Calculated properties

WMo5 (C2/m), +3% biaxial strain in the (100) plane, other dimensions held | PBEsol | DOS near EF (about ±0.2 eV): 0.597 states/eV per atom | strain energy: 51.28 meV per atom | average of the two in-plane principal stresses (tension taken as positive): 16.90 GPa
Co3Ti3GeSi2 (P-62m), (0001) biaxial strain, ε = -0.8% | PBE | out-of-plane strain normal to (0001): 0.772 %